First-principles data

When tetragonal K2Mg5In3 [I4/mmm, #139] is calculated with DFT-r2SCAN, the net spin moment is 0.00 Bohr magnetons per atom.
When trigonal BaSn2 [P-3m1, #164] is calculated with DFT-r2SCAN, the net spin moment is 0.00 Bohr magnetons per atom.
We ran DFT-HSE06 on ZnAlPSe [R3m] and found that its net spin moment is 0.00 Bohr magnetons per atom.
We ran DFT-r2SCAN on Ca3Ni4Sn4 [Immm] and found that its net spin moment is 0.00 Bohr magnetons per atom.
When 4H-BaMnO3 is calculated with r2SCAN+U, the net spin moment is 0.00 Bohr magnetons per atom.
We ran r2SCAN+U on LaBi3Ni4O12 [P1] and found that its net spin moment is 0.00 Bohr magnetons per atom.
We ran DFT-HSE06 on cubic ordered HgTe0.75S0.25 [P-43m, #215] and found that its net spin moment is 0.00 Bohr magnetons per atom.
We ran r2SCAN+U on trigonal Na3Co2AlO6 [P-3m1, #164] and found that its net spin moment is 0.00 Bohr magnetons per atom.